Computed values

Hf11ZrNi12 [Imm2] / r2SCAN, from the Fermi surface / mean plasma energy ħω_p: 3.56 eV
NiTe2 [Pnnm] / r2SCAN, from the Fermi surface / mean plasma energy ħω_p: 4.36 eV
Co2Al9 [P2_1/c] / r2SCAN, from the Fermi surface / mean plasma energy ħω_p: 3.14 eV
WRu2Ir [Ama2] / r2SCAN, from the Fermi surface / mean plasma energy ħω_p: 4.67 eV
ThRu2Si2 [I4/mmm] / r2SCAN, from the Fermi surface / mean plasma energy ħω_p: 4.51 eV
NiSn [P6_3/mmc] / r2SCAN, from the Fermi surface / mean plasma energy ħω_p: 7.00 eV
Hf9N8Te8 [R-3m] / r2SCAN, from the Fermi surface / mean plasma energy ħω_p: 3.09 eV
Ta2Co3Al [P6_3/mmc] / r2SCAN, from the Fermi surface / mean plasma energy ħω_p: 2.84 eV
ScTi3Ni12 [P-6m2] / r2SCAN, from the Fermi surface / mean plasma energy ħω_p: 2.20 eV
L21 ScCu2Al / r2SCAN, from the Fermi surface / mean plasma energy ħω_p: 5.24 eV
B2 LuIr [Pm-3m] / r2SCAN, from the Fermi surface / mean plasma energy ħω_p: 3.94 eV
LuCo2Si2 [I4/mmm] / r2SCAN, from the Fermi surface / mean plasma energy ħω_p: 4.18 eV
WOs5Al7 [I4mm] / r2SCAN, from the Fermi surface / mean plasma energy ħω_p: 3.69 eV
ZrMnAl [Imma] / r2SCAN, from the Fermi surface / mean plasma energy ħω_p: 3.29 eV
PaNi [Cmcm] / r2SCAN, from the Fermi surface / mean plasma energy ħω_p: 4.93 eV
Ta3MoNi2 [Fmm2] / r2SCAN, from the Fermi surface / mean plasma energy ħω_p: 3.34 eV
MnFe3Co4 [R-3m] / r2SCAN, from the Fermi surface / mean plasma energy ħω_p: 5.21 eV
β-CoAl / r2SCAN, from the Fermi surface / mean plasma energy ħω_p: 4.24 eV
khatyrkite (CuAl2) / r2SCAN, from the Fermi surface / mean plasma energy ħω_p: 8.73 eV
CsCl-type RuSi [Pm-3m] / r2SCAN, from the Fermi surface / mean plasma energy ħω_p: 5.69 eV
YNi [Cmcm] / r2SCAN, from the Fermi surface / mean plasma energy ħω_p: 4.36 eV
Ta3NbNi2 [Fd-3m] / r2SCAN, from the Fermi surface / mean plasma energy ħω_p: 2.25 eV
Ti3Au2B4 [P-3m1] / r2SCAN, from the Fermi surface / mean plasma energy ħω_p: 2.80 eV
full-Heusler Co2FeAl / r2SCAN, from the Fermi surface / mean plasma energy ħω_p: 5.71 eV
LaNiIr [Imma] / r2SCAN, from the Fermi surface / mean plasma energy ħω_p: 3.46 eV
CsCl-type MnNi / r2SCAN, from the Fermi surface / mean plasma energy ħω_p: 6.34 eV
V2Ru3Ir3 [P-6m2] / r2SCAN, from the Fermi surface / mean plasma energy ħω_p: 3.96 eV
Ta2CuAl3 [P6_3/mmc] / r2SCAN, from the Fermi surface / mean plasma energy ħω_p: 2.50 eV